Simulation summary

According to PBE, YSc6InN8 (C2/m, #12) (at 12 GPa) has a lattice constant a of 10.08 Å, a lattice constant b of 4.516 Å, a lattice constant c of 8.982 Å, a density of 5.311 g/cm³, a mean distance to the nearest neighbour of 2.209 Å and a shortest distance from Sc to its first shell of neighbours of 2.167 Å. According to MACE-MPA-0 (machine-learned potential), NaLaS2 (R-3m, #166) (remark: without LO-TO splitting) has a highest zone-center phonon of 233 cm⁻¹.